Q: What does r2SCAN give for a Ga atom (neighbours O at 1.83, 1.85 and 1.93 Å; H at 1.55 Å; nearest metal Ga at 2.73 Å; 1.55 Å from the defect) at an O vacancy holding one H (charge +1; as H on metal; the missing O was bonded to 3 In and 1 Ga; nearest metals Ga at 1.9 Å, In at 2.5 Å, In at 2.5 Å, In at 2.6 Å and Ga at 3.3 Å) in reduced-density amorphous InGaZnO$_4$ (ρ = 5.53 g cm⁻³) (remark: not checked against measurements; a learned potential made the glass; without the cell's charged background, about 0.2 eV higher per unit of positive charge; with the core hole its sign may differ)?
A: The Ga 1s binding energy shift without final-state effects, relative to the Ga average in the defect-free film is 0.41 eV and the initial-state chemical shift of the Ga 1s XPS binding energy from the same atom's defect-free value is 0.13 eV.

Task: estimate the r2SCAN result for a Ga atom (bonded to 5 O; to 4 O without the defect; 3.42 Å from the defect) at an O vacancy holding one H (charge +1; as H on metal; the missing O was bonded to 3 Ga; nearest metals Ga at 1.8 Å, Ga at 2.0 Å, Ga at 2.3 Å, Ga at 3.1 Å and Ga at 3.2 Å) in amorphous Ga2O3 (remark: not checked against measurements; a learned potential made the glass; without the cell's charged background, about 0.2 eV higher per unit of positive charge; with the core hole its sign may differ).
Answer: Ga 1s binding energy shift without final-state effects, relative to the Ga average in the defect-free film 0.33 eV and initial-state chemical shift of the Ga 1s XPS binding energy from the same atom's defect-free value -0.34 eV